Compound & System & Method & Remark & Result \\
\hline
interstitial H in a stack of orthorhombic Hf0.5Zr0.5O2 between TiN(111) electrodes & separation of 1.8 Å from the electrode's top atomic plane facing interface 2, areal concentration 6.3×10¹³ cm⁻² & LAK & one site in one model; far spins add noise; not checked against measurements & formation energy at the electrode's Fermi level (against H2 molecules) -0.68 eV \\
interstitial O in a stack of amorphous Al2O3 between Mo(110) electrodes & 1.3 Å from the electrode's outer plane at interface 2, 8.9×10¹³ per cm² & DFT-PBEsol & one site in one model; not checked against measurements & formation energy at the electrode's Fermi level (against O2 molecules) -3.82 eV \\
hydrogen interstitial in an amorphous ZrO₂ capacitor stack with Pt(111) electrodes & distance 7.8 Å to the electrode's outermost atomic plane, interface 2, in the a-ZrO₂ layer, 9.9×10¹³ cm⁻² & LAK & one site in one model; includes a wider rearrangement of the stack; run without spin; only one void was searched; not checked against measurements & formation energy at the electrode's Fermi level (against H2 molecules) -1.25 eV \\
Si_Hf substitutional defect in the Pt(111)/m-HfO₂(010)/Pt(111) heterostructure & interface 1, m-HfO₂ side, 3.2 Å from the electrode's surface plane, site bonded to 7 O, 9.4×10¹³ /cm² & LAK & one site in one model; the defect moves or rebonds away from this site; run without spin; not checked against measurements & formation energy at the electrode's Fermi level (against Si and hcp Hf) 2.60 eV \\
interstitial hydrogen in an amorphous Al₂O₃ stack between TiN(001) electrodes & separation of 1.1 Å from the electrode's top atomic plane facing interface 1, areal concentration 8.6×10¹³ cm⁻² & LAK & one site in one model; not checked against measurements & formation energy at the electrode's Fermi level (against H2 molecules) 1.03 eV \\
interstitial oxygen in an amorphous HfO₂ stack between Ti₃AlC(001) electrodes & distance 9.1 Å to the electrode's outermost atomic plane, interface 1, in the a-HfO₂ layer, 7.2×10¹³ cm⁻² & DFT-HSE06 & one site in one model; includes a wider rearrangement of the stack; a lone defect's would differ; run without spin; only one void was searched; not checked against measurements & formation energy at the electrode's Fermi level (against O2 molecules) -4.46 eV \\
C_O defect in a W(110)/m-HfO₂(010)/W(110) MIM structure with 5.6 additional O atoms per nm² & site coordinated to 2 Hf and 2 W, 1.5 Å from the electrode's surface plane at interface 1, 9.4×10¹³ cm⁻² & DFT-r2SCAN & one site in one model; not checked against measurements & formation energy at the electrode's Fermi level (against graphite and O2 molecules) 4.55 eV \\
TaN(001)/m-HfO₂(001)/TaN(001) stack with an interstitial O & separation of 1.9 Å from the electrode's top atomic plane facing interface 1, areal concentration 7.5×10¹³ cm⁻² & DFT-HSE06 & one site in one model; the defect moves or rebonds away from this site; not checked against measurements & formation energy at the electrode's Fermi level (against O2 molecules) -6.12 eV \\
an O vacancy in a stack of amorphous Al2O3 between W(110) electrodes & 7.2 Å from the electrode's outer plane at interface 1, in the amorphous Al2O3, at a site bonded to 3 Al, 8.8×10¹³ per cm² & DFT-HSE06 & one site in one model; not checked against measurements & formation energy at the electrode's Fermi level (against O2 molecules) 6.33 eV; scavenging energy to move this site's O into the electrode (negative if favourable) (between the electrode's inner atoms) 7.04 eV \\
N in place of O in the a-SiO₂ stack between Mo(110) electrodes, with an added 1.8 O/nm² & site coordinated to 2 Mo and 1 Si, 1.5 Å from the electrode's surface plane at interface 1, 8.9×10¹³ cm⁻² & DFT-HSE06 & one site in one model; includes a wider rearrangement of the stack; not checked against measurements & formation energy at the electrode's Fermi level (against N2 molecules and O2 molecules) 1.79 eV \\
N_O defect in a Mo(110)/m-HfO₂(010)/Mo(110) MIM structure with 5.6 additional O atoms per nm² & interface 1, m-HfO₂ side, 4.5 Å from the electrode's surface plane, site bonded to 3 Hf, 9.4×10¹³ /cm² & DFT-r2SCAN & one site in one model; not checked against measurements & formation energy at the electrode's Fermi level (against N2 molecules and O2 molecules) 3.58 eV \\
an O vacancy in a stack of monoclinic HfO2(010) between TiN(001) electrodes with 7.5 more O per nm² & 7.4 Å from the electrode's outer plane at interface 1, in the monoclinic HfO2, at a site bonded to 3 Hf, 9.4×10¹³ per cm² & DFT-r2SCAN & one site in one model; a lone defect's would differ; not checked against measurements & formation energy at the electrode's Fermi level (against O2 molecules) 5.95 eV; scavenging energy to move this site's O into the electrode (negative if favourable) (on an inner site of the electrode's N, which is pushed towards the interface or into it) 5.25 eV; scavenging energy to move this site's O into the electrode (negative if favourable) (in a vacancy of N that the electrode already has) 0.76 eV; energy to move this site's O to the nearer interface (negative if favourable) 3.64 eV \\